DFT results

| Compound | Space group | Case | Method | Remark | Work function φ [eV] |
|---|---|---|---|---|---|
| La2Au(001) | Pnma, No. 62 | 18.8 Å film | HSE03 | - | 2.52 |
| V2MoMn(110) | F-43m, No. 216 | 4.2 Å film | N12 | - | 4.17 |
| Nb8Pd | - | slab cut parallel to the (001) plane, about 14 Å thick ({110} on the underlying cubic axes), with Ta for the outermost Nb | HSE | - | 4.88 |
| LaSc5Zn4 | P4/mmm | (101) surface, 9.8 Å film | GGA-PBEsol | - | 3.58 |
| ordered In0.25Ga0.75Se | - | neutral indium vacancy in a sheet, 32-atom cell | DFT-LDA | doubtful | 5.84 |
| TiNb2C(10-10) | P6_3/mmc, No. 194 | 8.0 Å film | HSE | - | 3.23 |
| ordered Ta0.8Nb0.2(001) | I4/m, No. 87 | 8.2 Å film | HISS | - | 3.65 |
| Ti5Rh4Pt(110) | P4/mmm, No. 123 | 4.1 Å film | GGA-PBEsol | - | 4.24 |